* NiFe$_{4}$ (R-3m, #166): r2SCAN magnetization M 2.42 Bohr magnetons per atom [experiment: Fe0.8Ni0.2 (alloy): saturation moment per atom = 2.22 μB]
* CdPd$_{2}$Sm$_{2}$ (P4/mbm, #127): r2SCAN (remark: 4f moments left out) magnetization M 0.00 Bohr magnetons per atom
* PdLiB (F-43m, #216): r2SCAN magnetization M 0.00 Bohr magnetons per atom
* CuAsF$_{7}$ (Imma, #74): r²SCAN+rVV10 magnetization M 0.00 Bohr magnetons per atom
* Rh$_{3}$ScC (Pm-3m, #221): r2SCAN magnetization M 0.00 Bohr magnetons per atom
* BaC$_{2}$O$_{5}$ (C2/c, #15): r2SCAN magnetization M 0.00 Bohr magnetons per atom
* MnTlIO$_{6}$ (P312, #149): r2SCAN magnetization M 0.00 Bohr magnetons per atom
* Ta$_{2}$Ba$_{3}$O$_{8}$ (R-3m, #166): PBE magnetization M 0.00 Bohr magnetons per atom
* MoAlLa$_{2}$O$_{6}$ (R-3, #148): r2SCAN magnetization M 0.00 Bohr magnetons per atom
* BaMgSiS4 (I-4): r²SCAN+rVV10 magnetization M 0.00 Bohr magnetons per atom
* CrCsCl$_{3}$ (Cc, #9): r²SCAN+U magnetization M 0.00 Bohr magnetons per atom
* Rb$_{2}$EuC$_{2}$O$_{6}$ (R-3m, #166): r2SCAN (remark: the magnetic order is undecided) magnetization M 0.64 Bohr magnetons per atom
* MoLi$_{2}$O$_{4}$ (Fddd, #70): PBE magnetization M 0.00 Bohr magnetons per atom
* NiMnHf$_{2}$ (Fm-3m, #225): r2SCAN magnetization M 0.25 Bohr magnetons per atom
* OsWNbB (Cmc2$_{1}$, #36): r2SCAN magnetization M 0.00 Bohr magnetons per atom
* Be4ReN5 (P21): r2SCAN magnetization M 0.00 Bohr magnetons per atom